Simulation summary

Within r²SCAN+rVV10, C7H5N3O6 (space group #2) is found to have an energy above the hull (EAH) of 670 meV per atom, a cohesive energy (E_coh) of 4.72 eV atom⁻¹ and a crystallographic density Dx of 1.80 g/cm^3. CaCu2F8Pb (space group #82) was studied in r²SCAN shifted to the HSE06 gap, where its n⊥c (λ = 589 nm) equals 1.63 and its index of refraction along c at a wavelength of 589 nm equals 1.57. Ca2IN2 (space group #15) was studied in r2SCAN meta-GGA, where its magnetic moment per atom equals 0.00 Bohr magnetons per atom. Ca2Ni5Zn5 (space group #47) was studied in r2SCAN meta-GGA, where its Bader volume averaged over Ca sites equals 13.2 Å³, its Bader volume averaged over Ni sites equals 15.8 Å³ and its Bader volume averaged over Zn sites equals 14.7 Å³.